Computed values

* tetragonal PbGe4 in #119: optB88-vdW (remark: doubtful) electronic density of states near the Fermi level (within about 0.2 eV) 0.153 states/eV per atom